DFT results

At the r2SCAN+rVV10 level, an N atom (bonded to 3 H, and to Mg of the surface) of intact adsorbed NH3 on bare MgO(100) surface (coverage 0.71 per nm²) shows a bond length d(N-H) of 1.01 angstrom, a N(adsorbate)-Mg(surface) bond distance of 2.23 angstrom and a vertical distance above the highest heavy atom of the adsorbate-free surface of 2.3 angstrom.
According to r2SCAN+rVV10, an N atom (in NH2; bonded to 2 H, and to O of the surface; accepting an H bond from O, donating an H bond to O) of reacted NH (turned into NH2 (with H from the slab, on O)) on α-cristobalite SiO₂(101) surface with 4.9 single silanol groups per nm² (coverage 0.61 per nm²) (remark: other products may be lower) has a bond length d(N-H) of 1.02 angstrom, a N(adsorbate)-O(surface) bond distance of 1.44 angstrom, a H···A hydrogen-bond length (accepted from O) of 1.76 angstrom, a H···A contact length of the donated hydrogen bond (A = O) of 2.04 angstrom and a vertical distance above the highest heavy atom of the adsorbate-free surface of 0.4 angstrom.
At the r2SCAN+rVV10 level, a surface N atom (bonded to H and Si, and to Hf of the adsorbate; donating an H bond to N; level with the adsorbate-free surface's top heavy atom) beside the adsorbed product of the step N-Hf(C5H5)(NMe2)2* + NH3 → N-Hf(C5H5)(NH2)(NMe2)* + HNMe2 (earlier: HfCp(NMe2)3 binds at N-H and loses NMe2 as HNMe2) on β-Si₃N₄(0001) surface with 6.0 NH₂ and 6.0 NH groups per nm² (coverage 0.67 per nm²) (remark: the product may have lower forms) shows a bond length d(N-H) of 1.02 angstrom, a bond length d(N-Si) of 1.71 angstrom, a d(N–Hf_ads) of 2.05 angstrom and a H···A contact length of the donated hydrogen bond (A = N) of 2.00 angstrom.
At the r2SCAN+rVV10 level, a surface N atom (bonded to H and 2 Hf, and to Mo of the adsorbate; level with the adsorbate-free surface's top heavy atom) beside the adsorbed product of the step N-H* + MoO2Cl2 → N-MoO2Cl* + HCl on amino-functionalized (001) facet of monoclinic-phase HfO₂, carrying 3.8 NH₂ bridges and 3.8 OH bridges per nm² (coverage 0.95 per nm²) (remark: the surface is metastable, as it has a lower form; the product may have lower forms) shows a bond length d(N-H) of 1.02 angstrom, a shortest N–Hf bond length of 2.16 angstrom, a longest N–Hf bond length of 2.31 angstrom and a d(N–Mo_ads) of 2.06 angstrom.
According to r2SCAN+rVV10, an N atom (bonded to H and 2 Si) of intact adsorbed SiMe3(NHSiMe3) on bare (0001)-oriented ruthenium surface (coverage 0.99 per nm²) (remark: at best metastable, as a reacted form is lower) has a bond length d(N-H) of 1.02 angstrom, a shortest N–Si bond length of 1.73 angstrom, a longest N–Si bond length of 1.74 angstrom and a vertical distance above the highest heavy atom of the adsorbate-free surface of 3.4 angstrom.
According to r2SCAN+rVV10, a surface N atom (bonded to H and Al, and to Si of the adsorbate; accepting an H bond from N, donating an H bond to N; 0.1 Å above the adsorbate-free surface's top heavy atom) beside the adsorbed product of the step N-H* + SiMe3(NMe2) → N-SiMe3* + HNMe2 on (101̄0)-oriented AlN whose outermost Al atoms each carry one NH₂ and whose outermost N atoms each carry one H (coverage 1.08 per nm²) (remark: the product may have lower forms) has a bond length d(N-H) of 1.02 angstrom, a bond length d(N-Al) of 1.84 angstrom, a d(N–Si_ads) of 1.73 angstrom, a H···A hydrogen-bond length (accepted from N) of 2.30 angstrom and a H···A contact length of the donated hydrogen bond (A = N) of 2.33 angstrom.
At the r2SCAN+rVV10 level, an N atom (bonded to 2 H, and to Ti of the surface) of intact adsorbed NH2 on bare TiN(100) (coverage 0.86 per nm²) shows a bond length d(N-H) of 1.01 angstrom, a N(adsorbate)-Ti(surface) bond distance of 1.94 angstrom and a vertical distance above the highest heavy atom of the adsorbate-free surface of 2.1 angstrom.
According to r2SCAN, the nitrogen-hydrogen pair (N_{O}–Hᵢ) in sinoite (disilicon dinitride oxide) (charge 0, Cs symmetry) has a N-H bond distance at the defect site of 1.014 angstrom and a total spin magnetic moment of 0 Bohr magnetons.
According to r2SCAN+rVV10, an N atom (bonded to H and 2 C) of gaseous imidazole (isolated molecule) has a bond length d(N-H) of 1.01 angstrom, a shortest N–C bond length of 1.36 angstrom and a longest N–C bond length of 1.37 angstrom.
According to r2SCAN+rVV10, an N atom (bonded to 2 H and N, and to Cu of the surface) of intact adsorbed MeNHNH2 on bare (111)-oriented copper surface (coverage 1.14 per nm²) has a bond length d(N-H) of 1.02 angstrom, a N-N bond distance of 1.45 angstrom, a N(adsorbate)-Cu(surface) bond distance of 2.14 angstrom and a vertical distance above the highest heavy atom of the adsorbate-free surface of 2.1 angstrom.
At the r2SCAN+rVV10 level, an N atom (in C6H6N; bonded to H and C, and to In of the surface) of the adsorbed product of the step OH* + aniline → NHPh* + H2O on OH-terminated bixbyite In₂O₃(111) with a bridging OH density of 3.4 nm⁻² (coverage 0.56 per nm²) (remark: the product may have lower forms) shows a bond length d(N-H) of 1.02 angstrom, a bond length d(N-C) of 1.36 angstrom, a N(adsorbate)-In(surface) bond distance of 2.19 angstrom and a vertical distance above the highest heavy atom of the adsorbate-free surface of 0.8 angstrom.
According to r2SCAN+rVV10, an N atom (in C8H25N4Zr; bonded to H, 2 C and Zr) of reacted Zr(NMe2)4 (turned into C8H25N4Zr (with H from the slab, on Ga and O)) on amorphous InGaZnO₄ with a surface OH density of 6.9 nm⁻² (coverage 0.86 per nm²) (remark: one small patch, and a learned potential made the glass; the surface is metastable, as it has a lower form; other products may be lower) has a bond length d(N-H) of 1.02 angstrom, a bond length d(N-C) of 1.47 angstrom, a bond length d(N-Zr) of 2.46 angstrom and a vertical distance above the highest heavy atom of the adsorbate-free surface of 1.5 angstrom.
According to RPBE, the nitrogen-hydrogen pair (N_{Se}–Hᵢ) in 2H-tungsten diselenide (2H polytype, at the measured lattice, charge 0, C3v symmetry) has a N-H bond distance at the defect site of 1.021 angstrom.
According to r2SCAN+rVV10, an N atom (bonded to 2 H and N, and to Al of the surface) of intact adsorbed N2H4 on bare NiAl(110) (coverage 1.08 per nm²) has a bond length d(N-H) of 1.02 angstrom, a N-N bond distance of 1.47 angstrom, a N(adsorbate)-Al(surface) bond distance of 2.06 angstrom and a vertical distance above the highest heavy atom of the adsorbate-free surface of 2.2 angstrom.
At the r2SCAN+rVV10 level, an N atom (bonded to H and 2 C, and to Ir of the surface) of intact adsorbed pyrrole on bare Ir(111) (coverage 0.98 per nm²) shows a bond length d(N-H) of 1.02 angstrom, a bond length d(N-C) of 1.47 angstrom, a N(adsorbate)-Ir(surface) bond distance of 2.14 angstrom and a vertical distance above the highest heavy atom of the adsorbate-free surface of 2.1 angstrom.
At the r2SCAN+rVV10 level, an N atom (bonded to H and 2 B; one of 3 alike) of gaseous borazine (isolated molecule) shows a bond length d(N-H) of 1.01 angstrom and a bond length d(N-B) of 1.43 angstrom.